Simulation summary

1. CsCl-type TbZn(110) deposited on fcc Cu(110), fit 4: r2SCAN+rVV10 interface separation energy 2.90 J m⁻², shortest nearest-neighbour distance across the interface 2.38 Å, contact potential difference Φ(TbZn) − Φ(Cu) -0.892 eV
2. tetragonal TiAlN2(001) [rock salt (100)] deposited on xenotime TbPO4(110): r2SCAN+rVV10 (remark: this method failed a lab check: work of separation) interface separation energy 0.934 J m⁻²
3. hexagonal La(0001) deposited on rhombohedral ZnSnF6(01-12): r2SCAN+rVV10 (remark: this method failed a lab check: work of separation) interface separation energy 6.61 J m⁻²
4. monoclinic Nb6C5(021) deposited on fcc Cu(100), fit 4: r2SCAN+rVV10 interface separation energy 2.97 J m⁻², shortest nearest-neighbour distance across the interface 1.94 Å, contact potential difference Φ(Nb6C5) − Φ(Cu) -1.18 eV
5. cubic Fe(110) deposited on trigonal Co2AlSi2(0001), fit 2: r2SCAN+rVV10 interface separation energy 3.93 J m⁻², shortest nearest-neighbour distance across the interface 2.24 Å, contact potential difference Φ(Fe) − Φ(Co2AlSi2) 0.00359 eV
6. rhombohedral La4Ti3O12(10-14) deposited on cubic GaAs(100): r2SCAN+rVV10 interface separation energy 1.32 J m⁻², shortest nearest-neighbour distance across the interface 1.85 Å, interface dipole -2.13 eV
7. Fm-3m LiBr(100) on F-43m GaAs(110): r2SCAN+rVV10 interface separation energy 0.329 J m⁻², shortest nearest-neighbour distance across the interface 2.67 Å, interface dipole -0.737 eV
8. Pna21 CdP2(100) on P-31m CaSb2O6(10-12): r2SCAN+rVV10 interface separation energy 1.26 J m⁻², shortest nearest-neighbour distance across the interface 1.61 Å, interface dipole -0.516 eV